Simulation summary

| compound | space group | case | functional | remark | substitution energy E_sub [eV] |
|---|---|---|---|---|---|
| Hf2ZrIr9 | P4/mmm | tantalum at the hafnium position (TaHf), 1 of 4 replaced | PET-OMat-S (machine-learned potential) | - | 0.4 |
| HfW2O8 | P-3m1 | molybdenum at the tungsten position (MoW), 1 of 6 replaced | PBEsol | - | 0.6 |
| In3P2Sb | Cm | Cd substituting for In (site 6 of 6), 1 in 18 | r2SCAN | doubtful | 0.6 |
| In3GaP2Sb2 | P1 | tin at the antimony position (SnSb) (site 2 of 2), 1 of 8 replaced | r²SCAN+D3(BJ)+SOC | doubtful: it includes the strain energy of another functional's geometry | 0.8 |
| CoPSe | P21/c | sulfur at the phosphorus position (SP), 1 of 8 replaced | PET-OMat-S (machine-learned potential) | - | 0.4 |
| chalcopyrite CdGeP2 | I-42d | selenium at the phosphorus position (SeP), 1 of 16 replaced | HSE06 | doubtful: it includes the strain energy of another functional's geometry | 0.5 |
| ScTaCr4 | F-43m | hafnium at the scandium position (HfSc), 1 of 4 replaced | PBEsol | - | -0.6 |
| tetragonal zircon BiVO4 | I41/amd | cadmium at the bismuth position (Cd(Bi)), 1 of 6 replaced | r2SCAN | - | 2.3 |
| MoP2 | Cmc21 | titanium at the molybdenum position (TiMo), 1 of 12 replaced | PET-OMat-S (machine-learned potential) | - | -0.7 |
| Zr3PdAl3Ge2 | P31m | Si substituting for Ge, 1 in 6 | MS2 | doubtful: it includes the strain energy of another functional's geometry | 0.0 |
| Au8Al3 | R-3c | germanium at the aluminum position (GeAl) (site 3 of 3), 1 of 12 replaced | r²SCAN+SOC | doubtful: it includes the strain energy of another functional's geometry | 1.8 |
| In6GaAs7 | Cm | tellurium at the arsenic position (TeAs) (site 3 of 7), 1 of 21 replaced | r2SCAN | doubtful | 0.3 |
| Sc4Ir7Ge6 | Im-3m | titanium at the scandium position (TiSc), 1 of 8 replaced | r²SCAN-L | doubtful: it includes the strain energy of another functional's geometry | 1.2 |
| Cu3Au-type VIr3 | - | tin at the vanadium position (Sn(V)), 1 of 8 replaced | PBEsol | - | 1.7 |
| In8PAs7 | Pmm2 | selenium at the arsenic position (SeAs) (site 5 of 5), 1 of 14 replaced | PBEsol | - | -0.1 |
| Zn4S3Se | P63mc | tellurium at the selenium position (TeSe), 1 of 6 replaced | PET-OMat-S (machine-learned potential) | - | 0.9 |